Computed values

We ran r2SCAN meta-GGA on La3NiSi3 (Imm2) and found that its ΔHf is -0.8 eV per atom.
We ran HSE06 hybrid DFT on CeO8Th3 (R-3m) and found that its ΔHf is -3.9 eV per atom.
We ran r2SCAN meta-GGA on LaPd4Sb2 (P42/mnm) and found that its ΔHf is -0.8 eV per atom.
When AgZnGaSe3 (I-42d) is calculated with HSE06 hybrid DFT, the ΔHf is -0.7 eV per atom.
We ran r2SCAN meta-GGA on BCuMg2S4 (I-4) and found that its ΔHf is -1.0 eV per atom.
We ran r2SCAN meta-GGA on CHf4N (Imma) and found that its ΔHf is -1.0 eV per atom.
When HgCd4Te5 (R3m) is calculated with r2SCAN meta-GGA, the ΔHf is -0.5 eV per atom.
We ran r2SCANh on Al7BiGa24N32 (P1) (non-spin-polarized) and found that its ΔHf is -0.8 eV per atom.